First-principles data

DFT (r2SCAN) predicts that In on Mo's site in amorphous Mo2C (mean over sites) (remark: not checked against measurements; a learned potential made the glass; only 2 sites gave a value; sites were chosen for an easy hop of the host's atom) has a migration barrier into a neighboring Mo vacancy of 0.40 eV and a difference in vacancy-mediated diffusion activation energy from Mo self-diffusion, taken as barrier difference less vacancy binding energy of -1.26 eV.
PBEsol on r2SCAN geometries gives Sb at an Mo site in a-Mo$_2$C (average over sites) (remark: not checked against measurements; a learned potential made the glass; only 2 sites gave a value; sites were chosen for an easy hop of the host's atom) a migration barrier into a neighboring Mo vacancy of 0.57 eV.